Crystal; Symmetry; Method; Result
Cu2VTe3; C2/m; DFT-r2SCAN; "average Bader volume per Cu atom 14.7 Å^3; average Bader volume per V atom 11.9 Å^3; average Bader volume per Te atom 32.6 Å^3"
Ca4GeN4; P21/c, No. 14; DFT-r2SCAN; "average Bader volume per Ca atom 13.2 Å^3; average Bader volume per Ge atom 9.8 Å^3; average Bader volume per N atom 18.9 Å^3"
CsMg4Pb2; R-3m, No. 166; DFT-r2SCAN; "average Bader volume per Cs atom 45.4 Å^3; average Bader volume per Mg atom 11.5 Å^3; average Bader volume per Pb atom 66.1 Å^3"
Ag2HgI3Br; Cm; r2SCAN+rVV10; "average Bader volume per Ag atom 25.1 Å^3; average Bader volume per Hg atom 27.7 Å^3; average Bader volume per I atom 43.7 Å^3; average Bader volume per Br atom 36.6 Å^3"
Ba2Sc2(B2O5)(BO3)2; C2/c, No. 15; DFT-r2SCAN; "average Bader volume per Ba atom 23.9 Å^3; average Bader volume per Sc atom 8.3 Å^3; average Bader volume per B atom 1.5 Å^3; average Bader volume per O atom 14.9 Å^3"
4H-SnSe2; -; r2SCAN+rVV10; "average Bader volume per Sn atom 16.7 Å^3; average Bader volume per Se atom 31.1 Å^3"
RuPt4; I4/m, No. 87; DFT-r2SCAN; "average Bader volume per Ru atom 13.1 Å^3; average Bader volume per Pt atom 15.4 Å^3"
Pb2UO5; C2/c; DFT-r2SCAN; "average Bader volume per Pb atom 22.5 Å^3; average Bader volume per U atom 14.4 Å^3; average Bader volume per O atom 14.9 Å^3"
AgAlSe2; P42/m, No. 84; r2SCAN+rVV10; "average Bader volume per Ag atom 27.0 Å^3; average Bader volume per Al atom 6.0 Å^3; average Bader volume per Se atom 38.5 Å^3"
BaLaAgTeSe2; Cmcm, No. 63; r2SCAN+rVV10; "average Bader volume per Ag atom 21.6 Å^3; average Bader volume per Ba atom 28.6 Å^3; average Bader volume per La atom 22.2 Å^3; average Bader volume per Te atom 40.4 Å^3; average Bader volume per Se atom 37.6 Å^3"
SrLa3Al2; Pmc21, No. 26; DFT-r2SCAN; "average Bader volume per Sr atom 22.3 Å^3; average Bader volume per La atom 29.2 Å^3; average Bader volume per Al atom 40.3 Å^3"
CaMn4O6; P21, No. 4; r2SCAN+U; "average Bader volume per Ca atom 11.2 Å^3; average Bader volume per Mn atom 9.0 Å^3; average Bader volume per O atom 12.6 Å^3"
CsUNbO6; P21/c; DFT-r2SCAN; "average Bader volume per Cs atom 37.9 Å^3; average Bader volume per U atom 14.3 Å^3; average Bader volume per Nb atom 10.7 Å^3; average Bader volume per O atom 17.3 Å^3"
C8H7BrO2; P21, No. 4; r2SCAN+rVV10; "average Bader volume per C atom 9.7 Å^3; average Bader volume per H atom 5.1 Å^3; average Bader volume per O atom 15.5 Å^3; average Bader volume per Br atom 39.0 Å^3"
C12H19BO4; P-1; r2SCAN+rVV10; "average Bader volume per C atom 9.4 Å^3; average Bader volume per H atom 6.1 Å^3; average Bader volume per B atom 2.0 Å^3; average Bader volume per O atom 15.9 Å^3"
Ti2TaSi2; P4/mbm, No. 127; DFT-r2SCAN; "average Bader volume per Ti atom 10.3 Å^3; average Bader volume per Ta atom 18.5 Å^3; average Bader volume per Si atom 18.5 Å^3"
Cr2Cu2As3O; P4/nmm; r2SCAN+rVV10; "average Bader volume per Cr atom 11.2 Å^3; average Bader volume per Cu atom 13.0 Å^3; average Bader volume per As atom 21.6 Å^3; average Bader volume per O atom 13.2 Å^3"
ReP4; Pbca, No. 61; DFT-r2SCAN; "average Bader volume per Re atom 15.9 Å^3; average Bader volume per P atom 15.7 Å^3"
SrSc4O6; Cmcm, No. 63; DFT-r2SCAN; "average Bader volume per Sr atom 15.1 Å^3; average Bader volume per Sc atom 9.2 Å^3; average Bader volume per O atom 13.5 Å^3"
Ca2AuGe; P4/mmm, No. 123; DFT-r2SCAN; "average Bader volume per Ca atom 13.9 Å^3; average Bader volume per Au atom 32.7 Å^3; average Bader volume per Ge atom 33.6 Å^3"
BaCa6Mg; R-3m, No. 166; DFT-r2SCAN; "average Bader volume per Ba atom 42.0 Å^3; average Bader volume per Ca atom 37.3 Å^3; average Bader volume per Mg atom 73.4 Å^3"
Ag3NbO4; Pmn21, No. 31; DFT-r2SCAN; "average Bader volume per Ag atom 19.2 Å^3; average Bader volume per Nb atom 11.7 Å^3; average Bader volume per O atom 15.3 Å^3"
Ac2Mn2O3Se2; I4/mmm, No. 139; DFT-r2SCAN; "average Bader volume per Mn atom 11.3 Å^3; average Bader volume per Ac atom 22.6 Å^3; average Bader volume per O atom 14.0 Å^3; average Bader volume per Se atom 30.7 Å^3"
Zr2Ni3Zn9; C2/c, No. 15; DFT-r2SCAN; "average Bader volume per Zr atom 14.9 Å^3; average Bader volume per Ni atom 13.9 Å^3; average Bader volume per Zn atom 14.2 Å^3"
CsEuBr3; Pnma, No. 62; r2SCAN+rVV10; "average Bader volume per Cs atom 40.6 Å^3; average Bader volume per Eu atom 20.8 Å^3; average Bader volume per Br atom 44.0 Å^3"
NaLaNb4O12; I4/mmm, No. 139; DFT-r2SCAN; "average Bader volume per Na atom 8.5 Å^3; average Bader volume per La atom 17.1 Å^3; average Bader volume per Nb atom 9.0 Å^3; average Bader volume per O atom 14.7 Å^3"
Rb2ZrTe3; P21/c, No. 14; r2SCAN+rVV10; "average Bader volume per Rb atom 30.5 Å^3; average Bader volume per Zr atom 15.3 Å^3; average Bader volume per Te atom 50.0 Å^3"
Mg2VN3; Cmc21, No. 36; DFT-r2SCAN; "average Bader volume per Mg atom 5.3 Å^3; average Bader volume per V atom 7.8 Å^3; average Bader volume per N atom 17.9 Å^3"
Sr2Pd4Zn3In; P-4m2, No. 115; DFT-r2SCAN; "average Bader volume per Sr atom 18.8 Å^3; average Bader volume per Pd atom 24.0 Å^3; average Bader volume per Zn atom 16.5 Å^3; average Bader volume per In atom 21.4 Å^3"
Cs3Ce3ThTe8; R-3m, No. 166; r2SCAN+rVV10; "average Bader volume per Cs atom 41.0 Å^3; average Bader volume per Ce atom 23.1 Å^3; average Bader volume per Th atom 24.3 Å^3; average Bader volume per Te atom 51.9 Å^3"
MgHg3Te4; I-42m, No. 121; r2SCAN+rVV10; "average Bader volume per Mg atom 7.7 Å^3; average Bader volume per Hg atom 29.8 Å^3; average Bader volume per Te atom 44.5 Å^3"
HfZnPN; R-3m, No. 166; DFT-r2SCAN; "average Bader volume per Hf atom 11.8 Å^3; average Bader volume per Zn atom 12.2 Å^3; average Bader volume per P atom 21.8 Å^3; average Bader volume per N atom 13.7 Å^3"